compound; symmetry; system; method; remark; result; experimental value
Ba4Zn2PNAs2; Pm, no. 6; biaxially strained by -1.5% in the (001) plane; r2SCAN meta-GGA; doubtful; electron effective mass 0.76 mₑ; -
PbAs2S4; R-3m, no. 166; -; GAM; doubtful: it includes the strain energy of another functional's geometry; formation enthalpy 0.07 eV atom⁻¹; -
LaCr4Se8; R-3m; spins ferromagnetic; HSE06 hybrid DFT; -; calculated band gap 0.00 eV; -
YGa2Sb; P4/mmm, no. 123; -; HSE06 hybrid DFT; -; calculated band gap 0.00 eV; -
Ba2Ni3PtP8; P-4m2, no. 115; -; GGA-PBEsol; -; electronic DOS in a window of about ±0.4 eV centered on the Fermi energy 0.360 states/eV per atom; -
Ca2MoO5; C2, no. 5; biaxially strained by -1.5% in the (001) plane; GGA-PBEsol; -; "strain energy per atom 2.943 meV atom⁻¹; half-trace of the in-plane stress tensor (compression negative) -1.841 GPa"; -
Sb2Te3; P-3m1, no. 164; under uniaxial strain of +2% in the [1-100] direction; HSE06+D3; -; calculated band gap 0.54 eV; unstrained Sb2Te3 (rhombohedral, R-3m): band gap 0.3 eV
Ni11SbAs2; Amm2, no. 38; -; GGA-PBE; -; maximum site-projected spin moment 0.000 μ_B; -